Simulation summary

DFT-PBE gives MoGeSi (I4mm) an a-axis lattice constant of 3.275 Å, a lattice parameter c of 8.081 Å, a volumetric mass density of 7.535 g cm⁻³, a mean distance to the closest neighbouring atom of 2.636 Å and a minimum nearest-neighbour distance of 2.634 Å.

DFT-r2SCAN predicts that GeSb2Se4 (R3m) (remark: doubtful) has an electron effective mass of 0.19 mₑ.